Calculated properties

- C8H10N14O4 [P-1]: HSE06+D3 largest H–ligand distance in the first coordination shell 1.084 Å